DFT results

Y<sub>2</sub>Pt<sub>4</sub>Zn<sub>3</sub>Al in P-4m2
functional: r²SCAN
average Bader volume per Y atom: 15.5 Å^3
average Bader volume per Pt atom: 25.7 Å^3
average Bader volume per Zn atom: 13.2 Å^3
average Bader volume per Al atom: 7.3 Å^3

Fr<sub>2</sub>PuI<sub>6</sub> in Fm-3m
functional: HSE06
calculated band-gap energy: 1.27 eV

MoSe<sub>2</sub>Cl<sub>12</sub> in Fdd2
functional: r2SCAN+U+rVV10 shifted to the HSE06 gap
calculated offset of the absorption onset above the band gap: 0.87 eV
absorption threshold for vertical transitions at α = 10 μm⁻¹: 2.95 eV
direct absorption coefficient at 589 nm: 0.00 per μm
ideal solar cell efficiency η (thickness L = 0.5 μm, direct absorption): 13.0 %

Sc2Rh6B in Fm-3m
functional: r²SCAN
remark: metallic, and in good metals electrons carry most of the heat
electron thermal conductivity k<sub>e</sub> at room temperature (WF law): 62 W m-1 K-1
Pugh's ductility index (B/G): 2.13
longitudinal elastic wave velocity (v<sub>l</sub>): 6.07 km/s
shear sound velocity: 3.26 km/s
mean sound velocity v<sub>m</sub>: 3.64 km/s
θ<sub>Debye</sub>: 450 K
κ<sub>ph</sub>,min: 1.2 W m-1 K-1